Calculated properties

## orthorhombic CuSrO2, uniaxial strain ε = -2% along [010]
PBEsol+SOC results
net magnetic moment: 0.05 μB per atom

## CuInSrS2Se in Cmcm
AK13 results
mean electron effective mass: 0.46 electron masses

## MoSc2O6 in I-42m, at the lattice parameters of Lu2MoO6
HSE06+BSE results
binding energy of the lowest direct exciton: 1.238 eV
energy of the lowest bright exciton: 3.722 eV
refractive index at 589 nm with excitons: 2.183

## BiTlSTe in R3m
SevenNet-0 (machine-learned potential) results
volume: 32.3 Å³ per atom